Li₂P₂Se₆ [No. 12] | r²SCAN | average Bader volume of Li 4.3 Å^3 | average Bader volume of P 15.2 Å^3 | average Bader volume of Se 33.8 Å^3
MnNi₆Al [No. 123] | r²SCAN | interband ε_2 at 0.5 eV 37 | interband ε_2 at 0.75 eV 43 | interband ε_2 at 1 eV 35 | interband ε_2 at 1.25 eV 29 | interband ε_2 at 1.5 eV 22 | interband ε_2 at 2 eV 29
Na₂RaFeV₂O₈ [No. 12] | r²SCAN+U | a-axis hole effective mass 1.9 m_0 | hole eff. mass (b direction) 4.3 m_0 | m*_h,∥c 9.2 m_0
Ba₂AgAs [No. 225] | r²SCAN+rVV10 | average Ba Bader charge 1.25 e | average Ag Bader charge -0.82 e | average As Bader charge -1.68 e
ordered Rb₁.₅K₀.₅CO₃ [No. 164] | r²SCAN | convex hull distance ΔE_hull 3 meV atom⁻¹ | cohesive energy (E_coh) 4.84 eV atom⁻¹ | ρ_calc 3.24 g/cm3
CsTc(SO₄)₂ [No. 147] | r²SCAN | magnetic moment at the Tc site 1.23 Bohr magnetons
Y₆ZnSb₂ [No. 189] | r²SCAN+rVV10 (remark: metallic, and in good metals electrons carry most of the heat) | B/G 1.66 | longitudinal sound velocity v_L 4.50 km s⁻¹ | transverse speed of sound 2.60 km s⁻¹ | average sound velocity 2.89 km s⁻¹ | Debye characteristic temperature 284 K | minimum lattice contribution to the thermal conductivity 0.59 W m-1 K-1
Hg₂Zn₂O₂(SO₄)₂·H₂O [No. 57] | r²SCAN | computed E_g 2.68 eV
Sc6Ge2SiSe3 [C2/m] | r²SCAN | interband ε_2 at 0.5 eV 13 | interband ε_2 at 0.75 eV 15 | interband ε_2 at 1 eV 14 | interband ε_2 at 1.25 eV 17 | interband ε_2 at 1.5 eV 18 | interband ε_2 at 2 eV 13
ZnNiGe₂O₆ [No. 15] | r²SCAN+U shifted to the HSE06 gap | n_∞ 1.89 | electronic part of the relative permittivity (ε_el) 3.55 | refractive index at 589 nm 1.92 | birefringence in the long-wavelength limit 0.032 | birefringence (λ = 589 nm) 0.033 | Abbe coefficient 37
TiTa₄S₈ [No. 194] | r²SCAN | volume dependence of the magnetic moment, ∂ln m/∂ln V 6.56 | bulk modulus (K) 77.2 GPa
Ti₅Pt₆Cu [No. 71] | r²SCAN | average Ti Bader charge 1.46 e | average Pt Bader charge -1.23 e | average Cu Bader charge 0.11 e
Cu4Zn8In [I4/mmm] | r²SCAN | ρλ along the worst axis 13.2 ×10⁻¹⁶ Ω m²
SrV₆O₁₁ [No. 11] | r²SCAN+U | B/G 2.18 | longitudinal sound velocity v_L 7.97 km s⁻¹ | transverse speed of sound 4.25 km s⁻¹ | average sound velocity 4.75 km s⁻¹ | Debye characteristic temperature 643 K | minimum lattice contribution to the thermal conductivity 1.9 W m-1 K-1
Sc₅RuAl₄ [No. 123] | r²SCAN | atomic volume 18.6 Å³ per atom
Ca₂Ru₃O₈ [No. 12] | r²SCAN | Ru 4d orbital occupancy per atom 5.9 | occupied Ru 4d band centre relative to the VBM -3.66 eV | O 2p orbital occupancy per atom 5.0 | occupied O 2p band centre relative to the VBM -4.38 eV
CaIrPtSi₂ [No. 119] | r²SCAN | shear modulus G 86.7 GPa | elastic modulus 218 GPa | ν 0.26 | ρ_calc 9.58 g/cm3 | bulk modulus (K) 150 GPa | universal anisotropy index (5G_V/G_R + K_V/K_R − 6) 0.15
LiBaFeF₆ [No. 149] | r²SCAN+U shifted to the HSE06 gap | n_∞ 1.48 | electronic part of the relative permittivity (ε_el) 2.19 | refractive index at 589 nm 1.49 | birefringence in the long-wavelength limit 0.009 | birefringence (λ = 589 nm) 0.009 | Abbe coefficient 61
Ca₂AgAu [No. 26] | r²SCAN | R at λ = 450 nm 58 % | R at λ = 550 nm 60 % | R at λ = 633 nm 63 % | R at λ = 650 nm 64 %
Ca2HgUS6 [R3] | r²SCAN+rVV10 | shortest Hg–S distance 2.48 Å | shortest U–S distance 2.49 Å | shortest Ca–S distance 2.77 Å
Sr₂GaBiAs [No. 11] | r²SCAN+rVV10 | wavelength at the reflectance minimum 620 nm | dip reflectance 29 %
MgTi₁₁O₂₀ [No. 8] | r²SCAN+U | average Mg Bader charge 1.77 e | average Ti Bader charge 2.21 e | average O Bader charge -1.30 e
MgGa₂SiAs₄ [No. 121] | HSE06 | computed smallest valence-to-conduction band separation at the same k-point 1.55 eV | computed electronic band gap E_g with SOC included 1.48 eV
La3NiAg [C2/m] | r²SCAN | interband ε_2 at 0.5 eV 97 | interband ε_2 at 0.75 eV 57 | interband ε_2 at 1 eV 44 | interband ε_2 at 1.25 eV 33 | interband ε_2 at 1.5 eV 26 | interband ε_2 at 2 eV 19